Formula & Space group & Case & Method & Remark & Formation energy [eV] \\
\hline
Ga8TeSe5S2 & Pm & neutral Ga vacancy (site 5 of 8), 32-atom cell, from the pure elements & PET-MAD-S 1.6+D3(BJ) (machine-learned potential) & - & 2.4 \\
Au$_{5}$AgSb & #123 & neutral vacancy on the Ag sublattice, 28-atom cell, μ$_{i}$ = μ$_{i}$(pure element) & r2SCAN+SOC & doubtful: it includes the strain energy of another functional's geometry & 0.6 \\
Au₂K₃RbP₂ & Pm, monoclinic & neutral missing P atom (VP) (site 1 of 2), 32-atom cell, chemical potentials of the pure elements & LDA & doubtful: it includes the strain energy of another functional's geometry & 2.9 \\
Ga$_{6}$P$_{3}$AsSb$_{2}$ & #156 & neutral vacancy on the Ga sublattice (site 4 of 6), 36-atom cell, μ$_{i}$ = μ$_{i}$(pure element) & PBEsol & doubtful & 3.7 \\
CaAl$_{2}$S$_{2}$Se$_{2}$ & #66 & neutral S antisite on the Se site, 56-atom cell, μ$_{i}$ = μ$_{i}$(pure element) & r2SCAN & - & -0.4 \\
LiAlSe2 & I-42d & neutral Se vacancy, 32-atom cell, from the pure elements & r2SCAN & - & 3.7 \\
ScTiMn$_{4}$ & #216 & neutral Ti antisite on the Sc site, 24-atom cell, μ$_{i}$ = μ$_{i}$(pure element) & r2SCAN+rVV10 & doubtful & -0.6 \\
In$_{2}$Al$_{3}$P$_{2}$As$_{3}$ & #8 & neutral vacancy on the Al sublattice (next to 2 As and 2 P), 30-atom cell, μ$_{i}$ = μ$_{i}$(pure element) & HSE06 & doubtful: it includes the strain energy of another functional's geometry & 5.5 \\
ScIrAu$_{2}$ & #123 & neutral H interstitial, 32-atom cell, μ$_{i}$ = μ$_{i}$(pure element) & PET-MAD-S 1.6 (machine-learned potential) & - & 0.7 \\
Hf$_{2}$CN & #160 & neutral interstitial C, 28-atom cell, μ$_{i}$ = μ$_{i}$(pure element) & HSE06 & doubtful: it includes the strain energy of another functional's geometry & 1.2 \\
Cs$_{2}$Ca$_{2}$PAs & #99 & neutral vacancy on the Cs sublattice (next to 4 As, 4 Ca, 4 Cs and 2 P), 48-atom cell, μ$_{i}$ = μ$_{i}$(pure element) & PET-OMat-S (machine-learned potential) & - & 0.9 \\
KAgHfF6 & P312 & neutral He interstitial, 27-atom cell, from the pure elements & optB88-vdW & doubtful: it includes the strain energy of another functional's geometry & 0.0 \\
vacancy-ordered double perovskite Rb2TeI6 & P4/mnc & neutral Te vacancy, 36-atom cell, from the pure elements & PBEsol & doubtful: the cell, or its vacuum, may be too small for this result & 2.5 \\
TiMoSe$_{3}$Te & #156 & neutral Te antisite on the Ti site, 24-atom cell, μ$_{i}$ = μ$_{i}$(pure element) & LDA & doubtful: it includes the strain energy of another functional's geometry & 4.2 \\
CaCuO$_{2}$ & #63 & neutral vacancy on the Cu sublattice, 32-atom cell, μ$_{i}$ = μ$_{i}$(pure element) & r2SCAN & doubtful & 1.0 \\
BaCa3Pd8 & P3m1 & neutral Ca-on-Pd antisite (site 1 of 4), 36-atom cell, from the pure elements & PBEsol & - & 0.5 \\
RbNaSe & P4/nmm & neutral Na-on-Rb antisite, 24-atom cell, from the pure elements & HSE06 & doubtful: it includes the strain energy of another functional's geometry & 0.5 \\
BSiPN$_{4}$ & #146 & neutral Si antisite on the P site, 49-atom cell, μ$_{i}$ = μ$_{i}$(pure element) & PBEsol & - & 0.5 \\
Ba2CuO2F & R-3m & neutral O vacancy, 42-atom cell, from the pure elements & N12 & doubtful: it includes the strain energy of another functional's geometry & 4.9 \\
Cs2Te3 & Immm & neutral Cs vacancy, 35-atom cell, Cs-rich & SevenNet-l3i5 (machine-learned potential) & - & 1.8 \\
ordered W$_{0.5}$Mo$_{0.5}$ & #38 & neutral Mo antisite on the W site (site 3 of 3), 36-atom host supercell, Mo-rich regime & PET-OMAD-S (machine-learned potential) & - & 0.0 \\
HgZn$_{3}$SSe$_{3}$ & #1 & neutral S antisite on the Se site (next to 1 Hg and 3 Zn), 32-atom cell, μ$_{i}$ = μ$_{i}$(pure element) & LDA & doubtful: it includes the strain energy of another functional's geometry & -0.2 \\
ordered AlP$_{0.5}$As$_{0.5}$ & #166 & neutral As antisite on the Al site (next to 6 As), 32-atom cell, μ$_{i}$ = μ$_{i}$(pure element) & HSE06 & doubtful: it includes the strain energy of another functional's geometry & 1.0 \\
SrCu$_{3}$ & #12 & neutral N interstitial, 36-atom host supercell, Sr-rich regime & MACE-MPA-0 (machine-learned potential) & - & -0.1 \\
anti-K2NiF4-type K$_{4}$OBr$_{2}$ & - & neutral vacancy on the O sublattice, 35-atom cell, μ$_{i}$ = μ$_{i}$(pure element) & PBEsol & - & 4.4 \\
Sr$_{4}$TaTi$_{3}$O$_{12}$ & #229 & neutral vacancy on the O sublattice (next to 1 Ta and 1 Ti), 40-atom cell, μ$_{i}$ = μ$_{i}$(pure element) & BEEF-vdW & doubtful: it includes the strain energy of another functional's geometry & 6.2 \\
Ti$_{2}$SnPtS$_{8}$ & #156 & neutral vacancy on the Ti sublattice (site 2 of 2), 36-atom cell, μ$_{i}$ = μ$_{i}$(pure element) & PET-MAD-S 1.6 (machine-learned potential) & doubtful: it includes the strain energy of another functional's geometry & 5.9 \\
HfAgZn & #107 & neutral H interstitial, 27-atom cell, μ$_{i}$ = μ$_{i}$(pure element) & PET-OMat-S (machine-learned potential) & - & -0.3 \\
Hg$_{7}$Se$_{3}$Te$_{4}$ & #8 & neutral vacancy on the Hg sublattice (site 1 of 7), 42-atom cell, μ$_{i}$ = μ$_{i}$(pure element) & PET-OMat-S (machine-learned potential) & - & 1.5 \\
Fr2TlTaO4 & Imm2 & neutral Tl vacancy, 32-atom cell, from the pure elements & HSE06 & - & 1.7 \\
ZrCrGe & #157 & neutral Zr antisite on the Cr site, 27-atom cell, μ$_{i}$ = μ$_{i}$(pure element) & r2SCAN & - & -0.1 \\
Mn$_{2}$V$_{2}$O$_{7}$ & #2 & neutral vacancy on the O sublattice (4-fold site), 66-atom cell, μ$_{i}$ = μ$_{i}$(pure element) & r2SCAN+rVV10 & doubtful: it includes the strain energy of another functional's geometry & 4.4 \\